amorphous HfO₂ with 6.7 OH per 100 Å² of surface, reaction [CHO2]* + Hf(NMe2)4 → NMe2* + [CHO2]Hf(NMe2)3* (Hf(NMe2)4 = tetrakis(dimethylamido)hafnium) at a full inhibitor layer of HCOOH (bound by HCOOH + OH* → CHO2* + H2O; 6.7 per nm²), less one molecule per cell,, 1.19 nm² cell, gas at 10 Pa by transition-state theory on r2SCAN+rVV10 (remark: not checked against measurements; from a constrained structure, not a true saddle; one patch of a glass that a learned potential made; with estimated vibrations) → log10 of the prefactor of the reaction from the adsorbed state in s⁻¹ (250 °C) 13.1, log10 of the rate constant of the reaction from the adsorbed state in s⁻¹ (250 °C) 13.0
clean (111) surface of copper, reaction [C4H9S]* + Cu(hfac)2 → hfac* + [C4H9S]Cu(hfac)* (Cu(hfac)2 = bis(hexafluoroacetylacetonato)copper) at a full inhibitor layer of butanethiol (bound by BuSH → C4H9S* + ½ H2; 6.1 per nm²), 1.48 nm² cell, gas at 10 Pa by transition-state theory on optB88-vdW//r2SCAN+rVV10 (remark: not checked against measurements; a higher saddle may lie on the way; a product has no bond to the surface, and might desorb; a surface atom is drawn up, over an unknown barrier; an inhibitor lifts off the surface, over an unknown barrier; from a constrained structure, not a true saddle; includes a rearrangement of the surface; the product can fall back, so it assumes a further step that takes 1 s; the top may be a constrained point on the way into the layer; with estimated vibrations) → log10 of the net rate per site in s⁻¹, ignoring competing reactions (150 °C) -11.2, log10 of the net rate per site in s⁻¹, ignoring competing reactions (250 °C) -9.9, log10 of the net rate per site in s⁻¹, ignoring competing reactions (350 °C) -10.5
TiN(111) terminated by a full O overlayer where the next N plane would sit, with one H per three O, reaction O-H* + MoO2(acac)2 → O-MoO2(acac)* + Hacac (MoO2(acac)2 = bis(acetylacetonato)dioxomolybdenum), 1.62 nm² cell by RPBE//r2SCAN+rVV10 (remark: not checked against measurements; other bonds change too) → reaction energy (from the separated reactants to the separated products) 0.52 eV
clean (0001) surface of ruthenium, tris(acetylacetonato)ruthenium adsorbed on a full inhibitor layer of butanethiol (bound by BuSH → C4H9S* + ½ H2; 5.7 per nm²), 1.57 nm² cell by rev-vdW-DF2//r2SCAN+rVV10 (remark: not checked against measurements) → molecular adsorption energy (negative if bound) -0.70 eV
amorphous SiO₂ with 4.1 OH per 100 Å² of surface, reaction [C2H3O2]* + RuCpEt(CO)2 → [C2H3O2]Ru(C5H5)Et(CO)* + CO (RuCpEt(CO)2 = dicarbonyl(cyclopentadienyl)(ethyl)ruthenium) at a full inhibitor layer of acetic acid (bound by AcOH + OH* → C2H3O2* + H2O; 3.4 per nm²), less one molecule per cell,, 1.45 nm² cell, gas at 10 Pa by transition-state theory on r2SCAN+rVV10 (remark: not checked against measurements; an unconfirmed saddle; one patch of a glass that a learned potential made; the slab has a lower form; with estimated vibrations) → log10 of the net rate per site in s⁻¹, ignoring competing reactions (150 °C) -22.8, log10 of the net rate per site in s⁻¹, ignoring competing reactions (250 °C) -18.7, log10 of the net rate per site in s⁻¹, ignoring competing reactions (350 °C) -15.8
clean (110) surface of tungsten, SiH2I2 adsorbed on a full inhibitor layer of aniline (bound by aniline → C6H6N* + ½ H2; 2.7 per nm²), less one molecule per cell,, 1.48 nm² cell by r2SCAN+rVV10 (remark: not checked against measurements) → molecular adsorption energy (negative if bound) -3.94 eV
amorphous MoO3 with 4.1 OH per nm² (a model of molybdenum's native oxide), carrying the product of Ru(PhEt)(Et-chd) → Ru(PhEt)* + Et-chd, reaction Ru(PhEt)* + H2 → RuH(PhEt)* + H* (with that H on an atom that held the fragment), 1.46 nm² cell, gas at 10 Pa by transition-state theory on rev-vdW-DF2//r2SCAN+rVV10 (remark: not checked against measurements; a lower path may exist; a structure isn't fully relaxed; from a constrained structure, not a true saddle; includes a rearrangement of the surface; its electronic state is in doubt; one patch of a glass that a learned potential made; the precursor's own reaction is doubtful; with estimated vibrations) → log10 of the rate constant of the reaction from the adsorbed state in s⁻¹ (250 °C) 5.4